## lead dichloride in P42/mnm, #136
HSE06@PBE results
calculated smallest valence-to-conduction band gap at the same k-point: 4.019 eV
expt.: PbCl2 (orthorhombic, Pnma): band gap = 4.86 eV (5 K, from n=1 and n=2 excitons, assumed hydrogenic, exciton series)

## ordered Sn0.5Ge0.5O2 in P-3m1, #164, -2% biaxial strain in the (0001) plane
rVV10 results
strain component in the direction normal to (0001): 1.645 %

## FePd3 in Pm-3m, #221, on the lattice of Co3Fe
SCAN results
density of electronic states g(E) within roughly 0.2 eV on either side of the Fermi level: 0.582 states/eV per atom
⟨vF⟩: 4.518 10⁵ m/s
spin polarisation of the electronic states near the Fermi level: -49.23 %
largest on-site spin moment: 3.229 μ_B
expt.: unstrained FePd3 (Cu3Au type, Pm-3m): ordered moment = 2.86 μB (for Fe)

## In3PAs2 in Pmm2, #25
DFT (r2SCAN) results
mean atomic volume: 27.5 Å³ per atom

## Ge2Si2C in R3m, #160, -3% biaxial strain in the (0001) plane, other dimensions held
DFT (PBEsol) results
density of electronic states g(E) within roughly 0.2 eV on either side of the Fermi level: 0.206 states/eV per atom
average in-plane stress (tensile positive): -6.577 GPa

## InSc2BN4 in P2/m, #10
DFT (PBEsol) results
elastic-constant Debye temperature TD: 520.9 K

## Ga2Al7P3As6 in Cm, #8, -4.5% uniaxial strain along [100], other dimensions held
GLLB-SC results
conduction-band effective mass: 0.34 m0

## Al4PSb2As in Pmm2
DFT (r2SCAN) results
remark: without LO-TO splitting
highest optical phonon frequency at Γ: 389 cm⁻¹

## CrTiC2 in P4/mmm, #123
DFT (PBE) results
remark: not the ground state
lowest optical-branch frequency at the BZ center (negative for an imaginary mode): 216.8 cm⁻¹

## InGaO3 in R3, #146
DFT (PBEsol) results
conduction-band effective mass: 0.19 m0

## ordered Ta0.5Nb0.5Bi in Pc, #7
hybrid DFT (HSE06) results
remark: doubtful: the step to a band edge, which was taken from another method's bands, may not hold here
calculated bandgap energy: 0.00 eV

## rhombohedral Sb in R-3m
revTPSS results
remark: doubtful
density of electronic states g(E) within roughly 0.2 eV on either side of the Fermi level: 0.078 states/eV per atom

## Sn4Ge2HfSiO16 in Fmmm
LAK results
calculated smallest valence-to-conduction band gap at the same k-point: 2.500 eV

## AlYIn2N4 in P3m1, #156
DFT-LDA results
harmonic average of the effective mass of holes over crystal directions: 0.689 m0

## ordered In0.5Ga1.5O3 in R-3, #148, R-3 order with 12% unlike pairs
DFT (PBEsol) results
calculated bandgap energy: 2.07 eV
expt.: In0.5Ga1.5O3 (alloy): band gap = 4.55 eV (PLD film)

## Cs4Si3Se3 in Fmm2, #42, on the lattice of Cs4Si3Te3
DFT (r2SCAN) results
density of electronic states g(E) within roughly 0.2 eV on either side of the Fermi level: 0.305 states/eV per atom